1. 3C-silicon carbide in F-43m, cubic, substitutional As on the Si site, charge state +1, free-carrier scattering neglected, defect concentration 1 × 10²⁰ cm⁻³: r2SCAN + T-matrix and Boltzmann transport (remark: this method missed its lab check on dopants that give free carriers; may not be converged in the phonon mesh) lattice thermal conductivity at 300 K (with only the defect's mass change) 264 W/(m K)